First-principles data

Q: What does HSE06 give for a (10-11) slab of Sc2Ag2C (R-3m, no. 166) (11.2 Å slab)?
A: The density of states within about 0.2 eV of the Fermi level is 0.367 states/eV per atom.

Task: estimate the LDA result for a (101) slab of Ta3Mo2Fe (P4/mmm, no. 123) (9.0 Å slab) (remark: doubtful).
Answer: work function 3.53 eV

Q: What does HSE06 give for a neutral hydrogen interstitial (H_i) in RbLiTe (P4/nmm, no. 129) (supercell of 48 atoms) (remark: doubtful)?
A: The largest spin moment on one atom is 0.644 μB.

Q: What does r2SCAN+D3(BJ)+SOC give for LaH2I (P-3m1, no. 164)?
A: The electron effective mass is 1.01 electron masses.

Q: What does r2SCAN+SOC give for an arsenic atom occupying a bismuth lattice site (As_Bi) (site 3 of 3) in Y4SbBi3 (P2/c, no. 13) (on 1 of 12 sublattice sites) (remark: doubtful: it includes the strain energy of another functional's geometry)?
A: The substitution energy is -1.14 eV.

Q: What does PBE0@PBE give for a (100) slab of BaSrZr2O6 (I-42m, no. 121) (5.8 Å slab)?
A: The computed band gap is 5.81 eV.

Q: What does PBEsol give for a (001) slab of YbPdZn (Pnma, no. 62) (3.9 Å slab)?
A: The surface energy is 1.18 J/m².

Q: What does Stillinger-Weber (force field) give for HgZn4STe4 (R3m, no. 160)?
A: The bulk modulus is 60 GPa.

Q: What does HSE06 give for a (010) film of Bi2InSbTe6 (about 10 Å thick (on the ordered crystal's own axes))?
A: The computed band gap is 0.00 eV.

Task: estimate the PET-OMat-S (machine-learned potential) result for V10MnCuSi4 (I-42m, no. 121).
Answer: formation energy -0.40 eV per atom

Q: What does PBEsol+D3(BJ) give for Ba2ZnNAs (P21/m, no. 11) (remark: doubtful)?
A: The hole mass (harmonic mean over directions) is 0.244 m_e.

Task: estimate the PBEsol+D3(BJ)+SOC result for an atomically thin sheet of AsSeCl (P3m1, no. 156) (number of layers: 1) (remark: doubtful).
Answer: ionization energy 5.61 eV

Task: estimate the r2SCAN result for a (10-10) slab of NiIn6Bi2 (P-62m, no. 189) (20.6 Å slab).
Answer: work function 4.19 eV

Q: What does vdW-DF-C09 give for a neutral lithium interstitial (Li_i) in CuGaSiSe4 (I-4, no. 82) (35-atom cell, chemical potentials of the pure elements) (remark: doubtful: it includes the strain energy of another functional's geometry)?
A: The formation energy is -0.33 eV.

Task: estimate the r2SCAN+rVV10 result for CoPd2Sb8 (P-1, no. 2).
Answer: density of states within about 0.4 eV of the Fermi level 0.400 states/eV per atom

Task: estimate the r2SCAN result for LaPd5Al2 (I4/mmm, no. 139).
Answer: lattice constant a 4.188 Å, lattice constant c 15.07 Å, density 9.113 g/cm³, mean distance to the nearest neighbour 2.661 Å and shortest distance between two atoms 2.561 Å

Q: What does PBEsol give for Hf2ZrCo4Si4 (Immm, no. 71)?
A: The density of states within about 0.4 eV of the Fermi level is 0.668 states/eV per atom and the energy of mixing from Hf3Co4Si4 and Zr3Co4Si4 in the Immm structure is -14.85 meV/atom.

Task: estimate the LDA result for a bismuth atom occupying an antimony lattice site (Bi_Sb) in Ba3SbO6 (R-3, no. 148) (on 1 of 4 sublattice sites).
Answer: density of states within about 0.4 eV of the Fermi level 0.829 states/eV per atom

Q: What does r2SCAN give for a (110) slab of α-Fe (5.9 Å slab)?
A: The density of states within about 0.2 eV of the Fermi level is 1.095 states/eV per atom, the spin polarisation near the Fermi level is -75.09 %, the largest spin moment on one atom is 2.965 μB and the orbital moment of the most magnetic element is 0.043 μB.

Task: estimate the r2SCAN+D3(BJ)-ATM result for a (001) slab of LaIrGe (P213, no. 198) (12.9 Å slab).
Answer: surface energy 1.49 J/m²

Q: What does PBEsol give for an atomically thin sheet of WReS4?
A: The formation energy is -0.63 eV per atom.

Q: What does HSE06 give for a (010) slab of AgAu3Sn (C2/c, no. 15) (14.8 Å slab)?
A: The computed band gap is 0.00 eV.

Task: estimate the BEEF-vdW result for a neutral Ru vacancy (site 1 of 3) in Ti4Ru5Si (P4/mmm) (40-atom cell).
Answer: density of states within about 0.4 eV of the Fermi level 0.363 states/eV per atom

Task: estimate the r2SCAN+D3(BJ)-ATM+SOC result for an antimony atom occupying a tellurium lattice site (Sb_Te) (site 2 of 2) in Mo4S5SeTe2 (Pm, no. 6) (on 1 of 4 sublattice sites).
Answer: computed widest gap near the Fermi level 0.559 eV and computed gap between filled and empty levels 0.000 eV

Task: estimate the HSE06 result for BaSr4Ca8 (C2/m, no. 12).
Answer: density of states within about 0.4 eV of the Fermi level 0.933 states/eV per atom

Q: What does HSE06 give for the neutral gadolinium vacancy (V_Gd) in CsGdTe4 (P4/nbm, no. 125) (supercell of 24 atoms) (remark: doubtful: the k-mesh, or the interpolation on it, may be too coarse)?
A: The net spin moment of the cell is 19 μB.

Q: What does HISS give for Y3Pd2Ga (P4/mmm)?
A: The density of states within about 0.4 eV of the Fermi level is 0.447 states/eV per atom.

Task: estimate the TASK result for neutral antisite molybdenum on the tantalum sublattice (Mo_Ta) (site 2 of 2) in a sheet of Ta2Mo3S10 (supercell of 30 atoms).
Answer: work function 5.95 eV

Q: What does PBEsol give for a neutral carbon interstitial (C_i) in Pt6Zn8Al (R-3, no. 148) (supercell of 30 atoms)?
A: The density of states within about 0.4 eV of the Fermi level is 0.362 states/eV per atom.

Q: What does HSE12s give for a (100) slab of Fr2SnI4 (I4/mmm, no. 139) (12.3 Å slab)?
A: The ionization energy is 4.99 eV.

Q: What does r2SCAN give for Pt substituting for Cd in stannite Cu2CdSiTe4 (I-42m) (1 in 4)?
A: The substitution energy is 1.31 eV.

Q: What does r2SCAN+SOC give for Y substituting for La (12-fold site) in La2Zn2Al3 (Cmcm) (12.5% Y)?
A: The density of states within about 0.4 eV of the Fermi level is 0.487 states/eV per atom.